Simulation summary

rock-salt LaSb (Fm-3m) / DFT (PBE) / magnetic moment per atom 0.00 Bohr magnetons per atom
boron thiophosphate (I-4) / r2SCAN+rVV10 / magnetic moment per atom 0.00 Bohr magnetons per atom
CsLiH2 (Fd-3m) / DFT (r2SCAN) / magnetic moment per atom 0.00 Bohr magnetons per atom
WSi2O7 (P2) / r2SCAN+rVV10 / magnetic moment per atom 0.00 Bohr magnetons per atom
NaNbO(SeO3)2 (Cmc21) / r2SCAN+rVV10 / magnetic moment per atom 0.00 Bohr magnetons per atom
RbCaAs (P4/nmm) / r2SCAN+rVV10 / magnetic moment per atom 0.00 Bohr magnetons per atom
Lu2HfO4I2 (I4/mmm) / r2SCAN+D4 / magnetic moment per atom 0.00 Bohr magnetons per atom
zirconium tritelluride (P21/m) / DFT (PBE) / magnetic moment per atom 0.00 Bohr magnetons per atom
sodium tetrathiostannate (P-421c) / r2SCAN+rVV10 / magnetic moment per atom 0.00 Bohr magnetons per atom
titanium monosulfide (P63/mmc) / DFT (PBE) / magnetic moment per atom 0.00 Bohr magnetons per atom
LaAl3C3 (R3m) / DFT (r2SCAN) / magnetic moment per atom 0.00 Bohr magnetons per atom
YAlF6 (R-3) / r2SCAN+rVV10 / magnetic moment per atom 0.00 Bohr magnetons per atom